First-principles data

K2Au2SnS4 (space group P-1) was studied in r2SCAN+rVV10, where its formation energy from the elements equals -0.78 eV/atom.
(S2OF2)(CF4) (space group P1) was studied in r2SCAN+D3, where its mean atomic volume equals 15.5 Å3/atom.
AcNbO4 (space group P2/c, No. 13) was studied in r²SCAN, where its calculated band-gap energy equals 3.96 eV.
Within r2SCAN+U+rVV10, NiTeO4 (space group P21/c) is found to have a ρ of 6.35 g/cc and a formation energy with respect to competing phases of -54 meV atom⁻¹.